With r2SCAN+rVV10 shifted to the HSE06 gap, we obtain for Rb3LaPm2S6 (C2/m) (remark: 4f levels left out) an E_onset (direct absorption, α = 1/μm) of 3.63 eV, a calculated excess of the optical onset over the energy gap of 0.38 eV, an E_onset (direct absorption, α = 10/μm) of 3.75 eV, an α at 589 nm (direct transitions only) of 0.00 per μm and a maximum theoretical PV efficiency for a 0.5-micrometer-thick absorber (direct absorption only) of 0.7 %.
With r2SCAN+rVV10 shifted to the HSE06 gap, we obtain for CsDyGeI6 (P312) (remark: 4f levels left out) an E_onset (direct absorption, α = 1/μm) of 3.82 eV, a calculated excess of the optical onset over the energy gap of 0.01 eV, an E_onset (direct absorption, α = 10/μm) of 3.83 eV, an α at 589 nm (direct transitions only) of 0.00 per μm and a maximum theoretical PV efficiency for a 0.5-micrometer-thick absorber (direct absorption only) of 0.2 %.
With r2SCAN+rVV10 shifted to the HSE06 gap, we obtain for Sr5CaBr12 (C2/m) an E_onset (direct absorption, α = 1/μm) of 5.67 eV, a calculated excess of the optical onset over the energy gap of 0.15 eV, an E_onset (direct absorption, α = 10/μm) of 6.40 eV, an α at 589 nm (direct transitions only) of 0.00 per μm and a maximum theoretical PV efficiency for a 0.5-micrometer-thick absorber (direct absorption only) of 0.0 %.
With r2SCAN shifted to the HSE06 gap, we obtain for CaAgGaF6 (P-31c) an E_onset (direct absorption, α = 1/μm) of 5.31 eV, a calculated excess of the optical onset over the energy gap of 0.69 eV, an E_onset (direct absorption, α = 10/μm) of 7.88 eV, an α at 589 nm (direct transitions only) of 0.00 per μm and a maximum theoretical PV efficiency for a 0.5-micrometer-thick absorber (direct absorption only) of 0.0 %.
With r2SCAN+rVV10 shifted to the HSE06 gap, we obtain for RbH2SI (Pmma) an E_onset (direct absorption, α = 1/μm) of 4.90 eV, a calculated excess of the optical onset over the energy gap of 0.10 eV, an E_onset (direct absorption, α = 10/μm) of 5.61 eV, an α at 589 nm (direct transitions only) of 0.00 per μm and a maximum theoretical PV efficiency for a 0.5-micrometer-thick absorber (direct absorption only) of 0.0 %.
Calculations on Ba2NiF6 (P-3m1) with r2SCAN+U shifted to the HSE06 gap yield an E_onset (direct absorption, α = 1/μm) of 6.71 eV, a calculated excess of the optical onset over the energy gap of 0.12 eV, an E_onset (direct absorption, α = 10/μm) of 8.12 eV, an α at 589 nm (direct transitions only) of 0.00 per μm and a maximum theoretical PV efficiency for a 0.5-micrometer-thick absorber (direct absorption only) of 0.0 %.
Calculations on Na2CePmS4 (P2/m) with r2SCAN shifted to the HSE06 gap (remark: 4f levels left out) yield an E_onset (direct absorption, α = 1/μm) of 2.92 eV, a calculated excess of the optical onset over the energy gap of 0.12 eV, an E_onset (direct absorption, α = 10/μm) of 5.36 eV, an α at 589 nm (direct transitions only) of 0.00 per μm and a maximum theoretical PV efficiency for a 0.5-micrometer-thick absorber (direct absorption only) of 4.7 %.
Calculations on K3Mn2Cl7 (I4/mmm) with r2SCAN+U+rVV10 shifted to the HSE06 gap yield an E_onset (direct absorption, α = 1/μm) of 5.66 eV, a calculated excess of the optical onset over the energy gap of 0.19 eV, an E_onset (direct absorption, α = 10/μm) of 5.81 eV, an α at 589 nm (direct transitions only) of 0.00 per μm and a maximum theoretical PV efficiency for a 0.5-micrometer-thick absorber (direct absorption only) of 0.0 %.